DFT results

| Compound | Symmetry | Case | Method | Isotropic ¹³C hyperfine coupling constant [MHz] | b(¹³C) (where A∥ = a + 2b) [MHz] | net spin within the atom's Voronoi cell [electrons] |
|---|---|---|---|---|---|---|
| carbon (C) | Fd-3m, cubic | magnesium–germanium complex (Mg_C–Ge_C), charge +1, spin 1/2, about Cs symmetry, nucleus: C with 4 C at 1.48 to 1.57 Å, 1.48 Å from the atom with the most spin, mean of 2 alike | PBEsol on HSE06 geometries | -7.42 | 2.36 | 0.012 |